gaseous B(OiPr)2, name: diisopropoxoboron
functional: ωB97M-V//ωB97X-D3(BJ)
proportion of B 2s character in the vertically ionised molecular orbital: 34 %
proportion of B 2p character in the vertically ionised molecular orbital: 33 %
proportion of O 2p character in the vertically ionised molecular orbital: 20 %
hole-orbital weight outside the occupied free-atom shells (vertical ionization): 9 %
rms radius of the hole orbital for vertical ionization: 1.5 Å

reaction Ni(Cp)* + H* → Ni* + CpH* on Ni/Si-terminated NiSi(111)
functional: optB88-vdW//rev-vdW-DF2
remark: this method puts whole depositions too far uphill
reaction energy for separately adsorbed reactants and products: 0.14 eV

clean Al(111), surface Al atom (bonded to 6 Al, and to N of the adsorbate; 0.7 Å above the adsorbate-free surface's top heavy atom) beside intact adsorbed SiMe3(NMe2), at a coverage of 0.91/nm²
functional: RPBE ΔSCF on r2SCAN+rVV10 geometries
remark: its lab check passed, but had no case like this
binding energy of the Al 2p3/2 photoemission line (zero at the Fermi level, calibrated using one measured line): 73.15 eV
XPS chemical shift of Al 2p3/2 from the substrate component: 0.51 eV

the aqueous cleavage of the In-P bond of In(OH)2(H2O)-PH2 (a cluster model of InP) by water, 3 further explicit waters, in pure water, hydrolysis
functional: r2SCAN-D4/SMD//B3LYP-D4
remark: this method missed its lab check; includes the metal's uptake of water; the metal may hold too few waters
G_rel of the reactant complex (RC) at 25 °C, with the infinitely separated reactants set to zero: -11.3 kJ/mol
G_rel of the first TS (H transfer) at 25 °C, referenced to the free reactants: 62.0 kJ/mol
free energy ΔG of the uncleaved intermediate (no group other than water added to the metal) measured from the separate reactants at 25 °C: 20.9 kJ/mol
relative Gibbs energy of the post-reaction complex (25 °C, separated reactants as zero): 25.6 kJ/mol

dissociative electron ionization of gaseous C5F10O to a weakly bound CF3C(O)C(CF3)2⁺ complex plus F and 2e⁻, parent molecule: perfluoro(3-methyl-2-butanone)
functional: r2SCAN-D4//ωB97X-D3(BJ)
thermochemical reaction threshold ΔE(0 K): 12.04 eV

Mn_5 cluster on low-cristobalite SiO2(101) with 4.9 single silanol groups per square nanometre, prior to any reaction with the substrate
functional: rev-vdW-DF2
remark: the same calculation in r2SCAN+rVV10 missed its lab check; rests on an intact structure that is metastable against reacting with the surface; its magnetic state differs between methods; the flat form isn't level
energy of the heaped or upright form less the flat-lying form: -1.05 eV

wurtzite AlN with Ca on 16.7% of the cation sites and Ge on 16.7% of the cation sites, stress-free, one quasi-random Al32Ca8Ge8N48 cell
functional: r2SCAN+rVV10
average effective coordination number of Al: 3.8
average bond distance of Al to its bonded neighbors: 1.898 Å
average effective coordination number of Ca: 4.0
average bond distance of Ca to its bonded neighbors: 2.257 Å
average effective coordination number of Ge: 3.8
average bond distance of Ge to its bonded neighbors: 1.878 Å

α-aluminum fluoride (R-3c, #167), C at the F position
functional: HSE06 hybrid DFT
shortest C–F separation, defect charge +3: 1.24 Å
magnitude of the C displacement from its lattice site for defect charge +3: 1.77 Å
shortest C–F separation, defect charge +2: 1.39 Å
magnitude of the C displacement from its lattice site for defect charge +2: 1.58 Å
shortest C–F separation, defect charge +1: 1.34 Å
magnitude of the C displacement from its lattice site for defect charge +1: 0.57 Å

O2 adsorbed on W(110), with half a layer of O in threefold hollows (2×1), coverage 0.88 per nm², intact
functional: r2SCAN+rVV10
remark: a lower site may have been missed; at best metastable, as a reacted form is lower in r2SCAN+rVV10
shortest O(adsorbate)-W(surface) bond length: 1.99 Å
largest O-O bond length change, adsorbed minus free molecule: 0.286 Å

Si adatom on Si-terminated W5Si3-type W5Si3(110), ideal bulk termination
functional: DFT (PBEsol)
remark: the same calculation in r2SCAN missed its lab check on pure metals' adatoms; another, rearranged cut of this plane is lower
migration energy barrier in the [001] direction: 0.38 eV
activation energy Q for [001] diffusion, formation plus migration, at exact stoichiometry and 300 °C: 1.42 eV
ETS − E(lowest metastable state) on the migration path along [001]: 0.38 eV
migration barrier across [001]: 1.08 eV
activation energy for diffusion perpendicular to [001] (formation + migration), stoichiometric crystal at 300 °C: 2.12 eV

NiAl (Pm-3m), Li on Al's site, rich limits set by the pure elements or spontaneous vacancies, ignoring other compounds
functional: optB86b-vdW on r2SCAN geometries
remark: not checked against measurements
solution energy of Li under Ni-rich conditions, relative to bulk Li: -0.37 eV
solution energy of Li under Al-rich conditions, relative to bulk Li: 0.69 eV

interstitial hydrogen in amorphous gallium zinc oxide (Ga:Zn = 1:2), site with 2 Zn neighbours, averaged over 11 sites
functional: HSE06 hybrid DFT
remark: a learned potential made the glass; probably too shallow; leaves out levels buried in the valence band
filled Kohn-Sham defect level of H relative to the conduction band minimum (CBM) in the -1 charge state: -2.32 eV

α-gallium nitride, vacancy-O pair (V_{N}–O_{N}), most stable geometry for each charge state
functional: HSE06 hybrid DFT
remark: the pair may not be bound; not checked against measurements
Ω_rel for q = +2 with EF at the valence-band maximum: 0.8 Å³
relaxation volume in charge state +2 with the Fermi level at the conduction band minimum: 13.0 Å³
strain derivative of the defect formation energy, dE_f/dε, for biaxial tension in the (001) plane, q = +2, EF at the VBM: -63 meV/%
minimum ∂E_form/∂ε over orientations, uniaxial tension along [100] with lateral relaxation, charge state +2, Fermi level at Ev: -30 meV/%
maximum strain derivative of the defect formation energy over orientations, uniaxial tension along [100], charge state +2, Fermi level at the VBM: -7 meV/%

(B_Al, O_N) defect pair at the 180° domain wall parallel to (10-10) in hexagonal wurtzite AlN, zigzag inversion domain wall IDB*, charge +1, defect on sites (0.333, 0.667, 0) and (-0.333, 0.333, 0) of the non-polar prototype cell, one defect in every 93 Å² of wall plane, wall held planar throughout its motion
functional: r2SCAN on r2SCAN+rVV10 geometries
remark: not checked against measurements; uncorrected for its images' field, which can attract the wall
maximum cumulative energy rise as the domain wall passes the defect, easier direction: 3.471 eV
ΔE_barrier for the DW to pass the defect, overall, harder direction: 3.586 eV

ligand dissociation step Ru[C(CH2)3](CO)(ad) → Ru(CO)(ad) + C(CH2)3(ad) at the (0001) face of Ru, tmm: trimethylenemethane
functional: harmonic transition-state theory on r2SCAN+rVV10//rev-vdW-DF2
remark: the same calculation in rev-vdW-DF2 missed its lab check on barriers; close to its periodic image, so may depend on the cell's size
log10 of the forward rate constant in s⁻¹ at 200 °C: 3.3
log10 of the forward rate constant in s⁻¹ at 300 °C: 4.9
log10 of the forward rate constant in s⁻¹ at 400 °C: 6.0
log₁₀(k_−1/s⁻¹), reverse step, per site with θ = 1 for each reacting adsorbate, T = 300 °C: 7.1

gas-phase reaction Al(C2H5)2Cp → Al(C2H5)(CH2)Cp + CH3
functional: a collision-limit estimate on r2SCAN-D4//PBE0-D3(BJ) with Lindemann falloff
remark: not checked against measurements
upper bound on the rate constant as log10(k/s⁻¹), 300 °C, 100 Pa N2: -9.3

rhodium silicide (RhSi) (P213, #198), off-center C on the Si site
functional: DFT (PBEsol)
remark: not checked against measurements
formation energy relative to the most stable C site in the extreme Rh-rich limit, where a native defect has zero formation energy: 0.00 eV
formation energy relative to the most stable C site in the extreme Si-rich limit, where a native defect has zero formation energy: 1.73 eV
formation energy relative to the most stable C site, at the midpoint of the chemical potential range: 0.31 eV

Al1 Ir1 (Pm-3m, #221), free-standing (110) nanofilm (thickness 0.42 nm), 2-layer slab
functional: PBEsol on rescaled r2SCAN geometries
electronic density of states at the Fermi energy, N(EF): 0.682 states/(eV atom)

gaseous NiOI, name: iodooxonickel
functional: PBE0-D3(BJ)//ωB97X-D3(BJ)
remark: not checked against measurements; includes a large, rough spin-orbit shift
IE_v: 9.64 eV

Si(001)-(2×1):Cl, reaction SiH3(g) + Cl* → SiH3Cl(g) (abstraction by a radical) at a surface Ge atom next to Si, 2.36 nm² supercell
functional: RPBE//r2SCAN+rVV10
remark: not checked against measurements
ΔE_rxn from the separated reactants to the separated products: -1.23 eV
reaction energy excluding product desorption (separated reactants to adsorbed products): -1.12 eV
energy cost of desorbing the gaseous product from the surface: -0.11 eV

CuAu-ordered Ga0.5Al0.5As (P-4m2, #115), Si at the Ga position, alloy with ordered site occupancies
functional: DD-RSH-CAM
remark: a less sure level; may be too deep; this method missed its lab check
(0/1+) charge transition level above the VBM: 1.77 eV
(0/1+) charge transition level below the CBM: 0.26 eV

reaction Zr(MeCp)* → Zr* + (MeCp)* on Si-terminated ZrSi2(021) (axes c < a < b)
functional: rev-vdW-DF2
remark: this method puts whole depositions too far uphill
reaction energy for separately adsorbed reactants and products: 1.82 eV

zinc-blende gallium arsenide (F-43m, #216), O interstitial, in the q = 0 charge state
functional: r2SCAN meta-GGA
Bader charge of one As atom 5.0 Å from the defect center: -0.67 e
Bader charge of one Ga atom 5.0 Å from the defect center: 0.66 e

diamond cubic silicon, substitutional In, q = -1, no scattering by free electrons or holes
functional: HSE06 (partly with r2SCAN force constants) + T-matrix and Boltzmann transport
remark: the same calculation in r2SCAN missed its lab check on dopants that give free carriers
defect density required to reduce the lattice thermal conductivity by 10% at 300 K: 2.8e+18 cm^-3
defect density required to reduce the lattice thermal conductivity by 50% at 300 K: 6.9e+19 cm^-3

isolated neutral Ne–W atom pair, lowest electronic state found, relative to the separated-atom limit
functional: scalar-relativistic ωB97M-V
remark: not checked against measurements
interaction energy at a separation of 0.25 Å: 7072.0 eV
interaction energy at a separation of 0.3 Å: 4543.0 eV
interaction energy at a separation of 0.35 Å: 3013.9 eV
interaction energy at a separation of 0.4 Å: 2080.9 eV
interaction energy at a separation of 0.45 Å: 1483.5 eV
interaction energy at a separation of 0.5 Å: 1079.0 eV

gas-phase reaction SiCl3(CH2CH2CH3) + Si(OCH3)(OSiH3)3 → SiCl2(OCH3)(CH2CH2CH3) + SiCl(OSiH3)3, second reactant: a molecular model of a methoxy group; surface modeled: silica
functional: ωB97M-V//ωB97X-D3(BJ)
Eckart tunneling coefficient of the highest-lying transition state at 100 °C: 1
Eckart tunneling coefficient of the highest-lying transition state at 200 °C: 1
Eckart tunneling coefficient of the highest-lying transition state at 300 °C: 1
Eckart tunneling coefficient of the highest-lying transition state at 400 °C: 1

β-silicon nitride, H-P pair (H_{i}–P_{Si}), charge -1, spin 1/2, about C1 symmetry, nucleus: Si with 4 N at 1.73 to 1.75 Å, 2.91 Å from the atom with the most spin
functional: HSE06 hybrid DFT
remark: this charge is never the stable one
spin density integrated over the atom's Voronoi cell: 0.015 electrons
s-projected spin magnetization within the atom's PAW sphere: 0.003 electrons
integrated p spin density inside the atomic PAW sphere: 0.005 electrons
integrated d spin density inside the atomic PAW sphere: 0.003 electrons

4H-SiC substrate with its polar faces covered by nitrided SiO2, interstitial H (charge +1; 0.8 Å into the amorphous SiO2 from the interface at the C face (000-1) of 4H-SiC; nearest its centre are H at 0.0 Å, O at 1.0 Å and O at 1.5 Å) in a stack
functional: PBEsol on HSE06 geometries
remark: atoms' shifts narrowly missed their lab check; one small model of the interface
change in initial-state O 1s binding energy caused by the defect at one atom 3.3 Å from its centre: 0.93 eV
initial-state Si 2p core-electron binding energy shift (ΔCEBE) induced by the defect on one atom lying 3.3 Å from its centre, the lower in value of 2 classes at that radius: 0.49 eV
defect-induced ΔEB(Si 2p) (initial state, one atom 3.3 Å from the defect center, higher of 2 distinct values there): 0.80 eV

an O vacancy with added 2 H near the interface of amorphous SiO2 on amorphous InGaZnO4 (model 2), 1.8 Å into the amorphous SiO2 from interface 2
functional: HSE06 hybrid DFT
remark: one site in one model; the passivant doesn't stay bonded at the defect; its depth differs with its charge
M_tot (spin) for charge state +4: 0.00 Bohr magnetons

H-terminated Ge(100)-(2×1) (one H per dimer atom), C atom (in C2H6N; bonded to 3 H and N; one of 2 alike) of the adsorbed product of the step Ge-H* + SiMe3(NMe2) → Ge-NMe2* + SiHMe3, at a coverage of 0.78/nm²
functional: r2SCAN ΔSCF on r2SCAN+rVV10 geometries
remark: not checked against measurements; the product may have lower forms
ΔBE(C 1s) vs. C bonded to 3 H and 1 N in Me3SiNMe2(g): -1.22 eV
initial-state term of the carbon 1s core-level shift (CLS), taking carbon bonded to 3 H and N in an isolated (CH₃)₃SiN(CH₃)₂ molecule as zero: 0.39 eV
C 1s binding energy shift due to final-state screening (reference: carbon attached to 3 H and one N in an isolated SiMe3(NMe2) molecule): -1.61 eV

tantalum (Ta) (Im-3m, #229), substitutional Sc
functional: r2SCAN meta-GGA
relaxation volume in a 216-site supercell: 3.8 Å³
minimum interatomic distance between the defect atom and Ta: 2.93 Å
QTAIM charge of the Sc defect atom: 1.36 e

bare, unpassivated (100) TiN, surface Ti atom (bonded to 5 N, and to C of the adsorbate; 0.1 Å below the adsorbate-free surface's top heavy atom) beside reacted SiMe3Cl (split into C3H9Si (on N and Ti) and Cl (on Ti)), at a coverage of 0.86/nm²
functional: r2SCAN ΔSCF on r2SCAN+rVV10 geometries
remark: its lab check passed, but had no case like this; other products may be lower
XPS chemical shift of Ti 2p3/2 from the substrate component: -0.02 eV
Ti 2p3/2 core-level shift excluding final-state screening, relative to the same line of the substrate: 0.05 eV
final-state contribution to the Ti 2p3/2 core-level shift relative to the substrate peak: -0.07 eV